Q: What does PET-OMat-S (machine-learned potential) give for the Ni-In-Sn compound Ni₄In₅Sn₃ in P4̄3m?
A: The formation energy is -0.18 eV/atom.